Calculations on trigonal Li2PtY3 in P-3m1 with LAK yield a density of states within about 0.2 eV of the Fermi level of 0.551 states/eV per atom.
With PET-MAD-S 1.6 (machine-learned potential), we obtain for tetragonal WYO4 in I41/a (remark: without LO-TO splitting) a highest zone-center phonon frequency of 921 cm⁻¹.
Calculations on tetragonal IrMoNb2 in P4/mmm with r2SCAN yield a formation energy of -0.34 eV per atom.
With r2SCAN-L, we obtain for trigonal Pt2ZrSe4Te2 in P3m1 a density of states within about 0.2 eV of the Fermi level of 0.190 states/eV per atom.
With HSE06, we obtain for orthorhombic Y2LaCaTe4 in Imma (Imma chemical order, 46% hetero-pairs) (remark: doubtful: it includes the strain energy of another functional's geometry) a formation energy of -1.66 eV per atom.
With WC, we obtain for rhombohedral Nb2MgC in R3m a formation energy of -0.33 eV per atom.
With PBEsol, we obtain for FeRh2In in Fm-3m a calculated band gap of 0.00 eV.
Calculations on Hf3Ti2In3 in Immm with r2SCAN yield a volume of 20.4 Å³ per atom.
With r2SCAN+D3(BJ), we obtain for monoclinic C6H2Cl2O4 in P21/c (3 GPa) a longest distance from H to its first shell of neighbours of 0.997 Å and a change in volume of -11.58 %.
Calculations on triclinic Sn6H16O4P2 in P-1 with r2SCAN+D3(BJ) yield a calculated smallest direct gap of 2.543 eV.
Calculations on tetragonal Cu2IrCoHf2Sc2 in P-4m2 (+1.5% (100) biaxial strain) with PBEsol yield a density of states within about 0.2 eV of the Fermi level of 0.742 states/eV per atom, an energy relative to the unstrained cell of 4.894 meV/atom and a mean in-plane stress, positive in tension of 3.220 GPa.
Calculations on hexagonal Sr3Sb2P in P-62m (+3.6% shear deformation between [1-100] and [11-20]) with GAM yield a calculated band gap of 0.00 eV.